Simulation summary

## GdNbO$_4$(001) surface in No. 88
band alignment (HSE06, as a correction to r2SCAN) results
HSE06 electron injection barrier from cubic SiC: 1.49 eV
HSE06 valence band offset (hole barrier) from cubic SiC: 1.82 eV
HSE06 barrier height min(Φ$_e$, Φ$_h$) from SiC (cubic) for the most stable surface orientation: 1.49 eV

## ScNbO$_4$(010) surface in No. 15
band alignment (HSE06, as a correction to r2SCAN) results
HSE06 electron injection barrier from cubic SiC: 0.27 eV
HSE06 valence band offset (hole barrier) from cubic SiC: 2.43 eV
HSE06 barrier height min(Φ$_e$, Φ$_h$) from SiC (cubic) for the most stable surface orientation: 0.27 eV

## γ-Ca$_2$GeO$_4$(100) surface, against: SiC
band alignment (HSE06, as a correction to r2SCAN) results
HSE06 electron injection barrier from cubic SiC: 4.17 eV
HSE06 valence band offset (hole barrier) from cubic SiC: -0.94 eV
HSE06 barrier height min(Φ$_e$, Φ$_h$) from SiC (cubic) for the most stable surface orientation: -0.94 eV

## SrPO$_3$F(001) surface in No. 14
band alignment (HSE06, as a correction to r2SCAN) results
remark: about 0.5 eV more on a face of like energy
HSE06 electron injection barrier from cubic SiC: 3.32 eV

## InGa$_2$AlO$_6$(110) surface in No. 15
band alignment (HSE06, as a correction to r2SCAN) results
remark: about 0.4 eV less on a face of like energy
HSE06 electron injection barrier from cubic SiC: 0.26 eV
HSE06 barrier height min(Φ$_e$, Φ$_h$) from SiC (cubic) for the most stable surface orientation: 0.26 eV

## AcNbO$_4$(001) surface in No. 88
band alignment (HSE06, as a correction to r2SCAN) results
HSE06 electron injection barrier from cubic SiC: 2.53 eV
HSE06 valence band offset (hole barrier) from cubic SiC: 1.29 eV
HSE06 barrier height min(Φ$_e$, Φ$_h$) from SiC (cubic) for the most stable surface orientation: 1.29 eV

## LaHfSbO$_6$(0001) surface in No. 149
band alignment (HSE06, as a correction to r2SCAN) results
remark: about 2.1 eV less on a face of like energy
HSE06 electron injection barrier from cubic SiC: 3.45 eV

## Ba$_3$La$_4$O$_9$(02$\bar{2}$1) surface in No. 146
band alignment (HSE06, as a correction to r2SCAN) results
remark: a learned potential puts a cut that couldn't be used 0.19 J/m² lower
HSE06 electron injection barrier from cubic SiC: 4.74 eV
HSE06 valence band offset (hole barrier) from cubic SiC: -2.56 eV
HSE06 barrier height min(Φ$_e$, Φ$_h$) from SiC (cubic) for the most stable surface orientation: -2.56 eV